scalar-relativistic CCSD(T) gives an isolated pair of neutral Al and Ar atoms (lowest electronic state found, head-on collision, by centre-of-mass energy) (remark: not checked against measurements) a closest-approach distance at 1 eV of 2.246 angstrom, a closest-approach distance at 3 eV of 1.876 angstrom, a closest-approach distance at 10 eV of 1.528 angstrom, a closest-approach distance at 30 eV of 1.243 angstrom, a closest-approach distance at 100 eV of 0.919 angstrom and a closest-approach distance at 300 eV of 0.636 angstrom. scalar-relativistic ωB97M-V gives the Be–Sb pair (neutral atoms, isolated) (lowest-energy state found, zero impact parameter, as a function of c.m. collision energy) (remark: not checked against measurements) a closest-approach distance at 1000 eV of 0.3718 angstrom and a closest-approach distance at 3000 eV of 0.2317 angstrom. scalar-relativistic PBE0 gives the C–Ru pair (neutral atoms, isolated) (lowest-energy state found, zero impact parameter, as a function of c.m. collision energy) (remark: not checked against measurements) a closest-approach distance at 1000 eV of 0.4029 angstrom and a closest-approach distance at 3000 eV of 0.2598 angstrom. scalar-relativistic CCSD(T) predicts that an isolated pair of neutral B and Os atoms (lowest electronic state found, head-on collision, by centre-of-mass energy) (remark: not checked against measurements) has a closest-approach distance at 1000 eV of 0.4186 angstrom and a closest-approach distance at 3000 eV of 0.2738 angstrom.